Simulation summary

formula & symmetry & system & method & CBM depth below vacuum [eV] \\
\hline
AgCuHgSiSe4 & I-4, #82 & (103) surface plane, Se termination above Si, from the bulk band edges & HSE06 & 5.0 \\
SrRhTeO6 & P-31c, #163 & (10-10) surface plane, Te (out of RhTe) termination above half a plane of O, half a plane of O, Rh (out of RhTe) and Sr2O4, from the bulk band edges & HSE06 & 5.4 \\
calcite-type GaBO3 & R-3c & (10-14) surface, ending in O over GaBO, from the bulk band edges & HSE06 & 3.1 \\
Sc2GeO5 & C2/c, #15 & (001) surface plane, half a plane of Sc termination above O, O, 2 O, Sc, GeO, GeO, Sc, 2 O, O, O and 2 Sc, from the bulk band edges & HSE06 & 0.7 \\
double perovskite Ca3WO6 & - & (001) surface plane, O termination above Ca, from the bulk band edges & r2SCAN & 1.7 \\
Sr3Ta2O8 & C2/c & (001) surface, ending in half a plane of Sr over O, from the bulk band edges & r2SCAN & 1.0 \\
InSeF & C2/m & (100) surface, ending in Se over F, from the bulk band edges & HSE06 & 4.6 \\
3R β-CuSCN & R3m & (10-10) surface, ending in CuSCN over CuSCN, from the bulk band edges & r2SCAN & 2.6 \\
ZnIn3AsTe4 & P1, #1 & (2-10) surface plane, Te termination above ZnIn3AsTe3, from the bulk band edges & r²SCAN+rVV10 & 4.4 \\
LaCoSeO6 & P312, #149 & (11-20) surface plane, O termination above O and O, from the bulk band edges & r²SCAN+U & 3.7 \\
LiRhF6 & R-3, #148 & (01-12) surface plane, F termination above 2 F, from the bulk band edges & HSE06 & 8.2 \\
PtSnO4 & I4_1md, #109 & (110) surface plane, 2 O termination above PtSn, from the bulk band edges & r2SCAN & 5.8 \\
Sr2Ca3Sb4 & P21/c & (100) surface, ending in Sb over Sr, from the bulk band edges & r²SCAN+rVV10 & 4.4 \\
SrSnSiO5 & C2/c, #15 & (10-2) surface plane, 2 O termination above SrSnSiO, from the bulk band edges & r2SCAN & 2.9 \\
Mg3CdTe4 & P-43m, #215 & (100) surface plane, Cd (out of MgCd) termination above 2 Te, from the bulk band edges & HSE06 & 3.3 \\
Al2GeSe & I-42d, #122 & (101) surface plane, half a plane of Al termination above Se, from the bulk band edges & r2SCAN & 3.6 \\